{"formula": "hexagonal Na3Bi", "sg": "P63/mmc", "xc": "GGA-PBEsol", "formation enthalpy [eV/atom]": -0.3, "experimental value": "formation enthalpy = -190.5 kJ/mol"}
{"formula": "BaBiO3", "sg": "Pm-3m, cubic", "case": "optimized from Pm-3m input geometry", "xc": "MACE-MPA-0 (machine-learned potential)", "formation enthalpy [eV/atom]": -2.0}
{"formula": "Au9In2Sn", "sg": "P-3m1", "xc": "RPBE", "remark": "doubtful: it includes the strain energy of another functional's geometry", "formation enthalpy [eV/atom]": 0.0}
{"formula": "BaReO3", "sg": "P63/mmc", "xc": "GGA-PBEsol", "formation enthalpy [eV/atom]": -2.0}
{"formula": "Al5NiRu", "sg": "R3m, rhombohedral", "xc": "GGA-PBEsol", "formation enthalpy [eV/atom]": -0.2}
{"formula": "Al5As3P2", "sg": "R3m, rhombohedral", "xc": "GGA-PBEsol", "remark": "doubtful: it includes the strain energy of another functional's geometry", "formation enthalpy [eV/atom]": -0.5}
{"formula": "HfSe6WZr", "sg": "P3m1, trigonal", "xc": "rev-vdW-DF2", "formation enthalpy [eV/atom]": -0.9}
{"formula": "MoWS3Se", "sg": "Pm", "xc": "GGA-PBEsol", "remark": "doubtful: it includes the strain energy of another functional's geometry", "formation enthalpy [eV/atom]": -0.9}
{"formula": "HgNiO4Pd2", "sg": "C2/m, monoclinic", "xc": "LDA", "formation enthalpy [eV/atom]": -0.6}
{"formula": "TaNbN2", "sg": "P321", "xc": "GGA-PBE", "remark": "doubtful: it includes the strain energy of another functional's geometry", "formation enthalpy [eV/atom]": -1.3}
{"formula": "TiGe", "sg": "P63/mmc", "case": "started as P63/mmc", "xc": "GGA-PBEsol", "formation enthalpy [eV/atom]": -0.2}
{"formula": "InAgO", "sg": "F-43m", "xc": "GGA-PBE", "formation enthalpy [eV/atom]": -0.2}